Calculated properties

At the PBEsol+DMFT level, a neutral Fe vacancy in Mn2FeGaC [P4/mmm] (30-atom cell) shows a largest long-lived d-shell local moment in the paramagnetic state of 2.554 μ_B and a highest instantaneous on-site magnetic moment of the d electrons of 3.003 μ_B.